Calculated properties

Compound, Symmetry, Case, Functional, Remark, Result
Al3Sc, Pm-3m, "Si_Al, chemical-potential range limited by precipitation of the pure elements or by vacancies forming spontaneously, without other compounds as competing phases", r2SCAN, not checked against measurements, "defect formation energy of dissolved Si, Al-rich chemical potentials, bulk Si reference 0.41 eV; defect formation energy of dissolved Si, Sc-rich chemical potentials, bulk Si reference -0.24 eV"
amorphous HfO2 with 6.7 OH per nm², -, "reaction Hf(NMe2)4 → HfC8H24N4(H)* (in which the surface's O-H bond parts, with what it took from the surface in brackets; Hf(NMe2)4 = tetrakis(dimethylamido)hafnium) at a full inhibitor layer of butylphosphonic acid (bound by BuPO3H2 + OH* → PC4H10O3* + H2O; 3.3 per nm²), 1.19 nm² cell", r²SCAN+rVV10, an unconfirmed saddle; one patch of a glass that a learned potential made, TS bond length of the reacting N–H pair 1.23 Å; TS bond length of the reacting O–H pair 1.30 Å
ordered Hf0.5Zr0.5O2, Pc, "(F_O–H_i) defect complex, polar ortho. phase, Hf and Zr (001) planes stacked alternately, O site of coordination number 3, net charge 0, C1 defect symmetry", RPBE at r²SCAN's lattice, -, H-Hf bond distance at the defect in the 96-site cell with one k-point 1.966 Å; F-H bond distance at the defect in the 96-site cell with one k-point 2.039 Å
bcc Mo(110) / 3.1 O atoms per nm² / hcp Ru(0001) junction, -, "from bottom to top, interface supercell of 14:15 surface cells, strain no more than 1.4%, close-packed rows 11° off those of the crystal before", r2SCAN, an idealized interface, average Bader charge per O atom in the interlayer -1.18 e; nearest-neighbour O–Mo spacing (minimum) 1.97 Å; nearest-neighbour O–Ru spacing (minimum) 3.29 Å